First-principles data

formula & system & theory & remark & result \\
\hline
gas-phase reaction Ge(iPr-amd)2 → Ge(iPr-amd) + iPr-amd & iPr-amd: N,N'-diisopropylacetamidinato & a collision-limit estimate on ωB97M-V//PBE0-D3(BJ) & not checked against measurements & upper-limit estimate of log10(k_∞ / s⁻¹) at T = 400 °C -0.9 \\
the gas-phase reaction CuI → Cu + I & - & a collision-limit estimate on CCSD(T)//PBE0-D3(BJ) & not checked against measurements; the program warned about an electronic state & upper-limit estimate of log10(k_∞ / s⁻¹) at T = 200 °C -15.6; upper-limit estimate of log10(k_∞ / s⁻¹) at T = 300 °C -10.4; upper-limit estimate of log10(k_∞ / s⁻¹) at T = 400 °C -6.7 \\
the gas-phase reaction V(tBu)Cl3 → VCl3 + tBu & - & a collision-limit estimate on CCSD(T)//PBE0-D3(BJ) & not checked against measurements; the program warned about an electronic state & upper-limit estimate of log10(k_∞ / s⁻¹) at T = 200 °C -0.6; upper-limit estimate of log10(k_∞ / s⁻¹) at T = 300 °C 2.9; upper-limit estimate of log10(k_∞ / s⁻¹) at T = 400 °C 5.4 \\
gas-phase reaction [InMe2(NEt2)]2 → 2 InMe2(NEt2) & - & a collision-limit estimate on PBE0-D3(BJ) & not checked against measurements & upper-limit estimate of log10(k_∞ / s⁻¹) at T = 200 °C -0.6 \\
gas-phase reaction [Zr(vinyl)4]2 → 2 Zr(vinyl)4 & - & a collision-limit estimate on ωB97M(2)//PBE0-D3(BJ) & not checked against measurements & upper-limit estimate of log10(k_∞ / s⁻¹) at T = 200 °C 11.5; upper-limit estimate of log10(k_∞ / s⁻¹) at T = 300 °C 13.1 \\
gas-phase reaction Ti(OMe)4 → Ti(OMe)3 + OMe & - & a collision-limit estimate on PBE0-D3(BJ) & not checked against measurements & upper-limit estimate of log10(k_∞ / s⁻¹) at T = 200 °C -21.3; upper-limit estimate of log10(k_∞ / s⁻¹) at T = 300 °C -14.1; upper-limit estimate of log10(k_∞ / s⁻¹) at T = 400 °C -9.1 \\
gas-phase reaction LaCp2(OtBu) → LaCp2 + OtBu & - & a collision-limit estimate on ωB97M-V//PBE0-D3(BJ) & not checked against measurements & upper-limit estimate of log10(k_∞ / s⁻¹) at T = 200 °C -34.6; upper-limit estimate of log10(k_∞ / s⁻¹) at T = 300 °C -25.1; upper-limit estimate of log10(k_∞ / s⁻¹) at T = 400 °C -18.5 \\
gas-phase reaction Ta(NMe2)5 → Ta(NMe2)4 + NMe2 & - & a collision-limit estimate on PBE0-D3(BJ) & not checked against measurements & upper-limit estimate of log10(k_∞ / s⁻¹) at T = 400 °C 0.2 \\
the gas-phase reaction CrBr3 → CrBr2 + Br & - & a collision-limit estimate on CCSD(T)//PBE0-D3(BJ) & not checked against measurements; the program warned about an electronic state & upper-limit estimate of log10(k_∞ / s⁻¹) at T = 200 °C -8.3; upper-limit estimate of log10(k_∞ / s⁻¹) at T = 300 °C -3.9; upper-limit estimate of log10(k_∞ / s⁻¹) at T = 400 °C -0.8 \\